DD-PBE0 on HSE06 geometries run on w-aluminum nitride, Ti_Al-Li_Al pair, charge -2, spin 1/2, about Cs symmetry, nucleus: Al with 4 N at 1.83 to 1.90 Å, 2.95 Å from the atom with the most spin, mean of 2 alike finished: quadrupole coupling eQVzz/h of ²⁷Al = -6.06 MHz, net spin on the atom (in its Voronoi cell) = 0.005 electrons